TASK predicts that Ge-on-Hf substitutional defect near the amorphous HfO2/amorphous SiO2 heterointerface (a-HfO2 side, 0.1 Å from interface 2, site with 7 O nearest neighbors) (remark: one site in one model; one charge is only metastable; the glass itself may hold the carrier; not converged with the cell's size; the same calculation in HSE06 missed its lab check) has a (+1/0) charge transition level above the VBM of amorphous HfO2 of -0.66 eV.
r2SCAN meta-GGA gives hydrogen interstitial close to the amorphous HfO2/amorphous Al2O3 interface (site in a-HfO2 at 2.7 Å from interface no. 1, bound to 1 O in the +1 state and to 2 Hf in the -1 state) (remark: one site in one model; a metastable level in HSE06; the H stays a proton, with its electrons on the stack's own atoms; the same calculation in HSE06 missed its lab check) a (0/-1) charge transition level above the VBM of amorphous HfO2 of 1.40 eV.